DFT results

Ta3VO10 (Amm2) | GGA-PBE (remark: doubtful) | harmonic mean of the directional hole effective masses 3.805 m_e